Ba3CaIrO6 (space group No. 167) by r2SCAN meta-GGA => percentage change in lattice constant a for a volume change of 1% 0.36, per cent change in c-axis length for a unit-cell volume change of 1 per cent 0.29
Co2MnS4 (space group Fd-3m), at 600 K by r2SCAN meta-GGA => upper cut-off frequency enclosing 50% of the integrated spectral thermal conductivity κ(ω) 77 cm-1, upper cut-off frequency enclosing 90% of the integrated spectral thermal conductivity κ(ω) 199 cm-1
calcium hexaaluminate (CaAl12O19) (space group No. 194) by r2SCAN meta-GGA => volumetric elastic modulus 216 GPa
AuInS2 (space group P63/mmc), electrons by r²SCAN with spin–orbit coupling => maximum S²σ/τ at 300 K 6.6 ×10¹⁰ W/(m K² s), maximum S²σ/τ at 600 K 21 ×10¹⁰ W/(m K² s), maximum S²σ/τ at 900 K 42 ×10¹⁰ W/(m K² s)